DFT results

vdW-DF-C09 predicts that an AgBSe2(110) slab in I-42d (10.0 Å thick layer) (remark: doubtful: it includes the strain energy of another functional's geometry) has a surface energy of 0.41 J/m².
AM05 predicts that the (010) surface of HfNbTi2O8 in Cmmm (10.0 Å film) (remark: doubtful: it includes the strain energy of another functional's geometry) has a surface energy of 0.65 J/m².
PET-OMat-S (machine-learned potential) predicts that the (100) surface of La3PtTe2 in I4/mmm (6.7 Å film) has a surface energy of 0.70 J/m².
DFT-PBEsol predicts that a Ni2AlP(010) slab in P21/c (5.4 Å thick layer) has a surface energy of 1.59 J/m².
DFT-PBEsol predicts that a PtAg(10-10) slab in P-3m1 (9.6 Å thick layer) (remark: doubtful: the cells may differ in a second way, such as a distortion that only some of them made, so their differences needn't come from the stated change) has a surface energy of 1.37 J/m².
rev-vdW-DF2 predicts that a La2AsSe(001) slab in I41/amd (6.1 Å thick layer) (remark: doubtful: it includes the strain energy of another functional's geometry) has a surface energy of 0.74 J/m².
r²SCAN+SOC gives a Mg2Ru2P(100) slab in P4/mbm (9.0 Å thick layer) a surface energy of 1.93 J/m².
MACE-MPA-0 (machine-learned potential) predicts that a Ta2RuNiSn2(110) slab in I-42d (6.4 Å thick layer) has a surface energy of 1.62 J/m².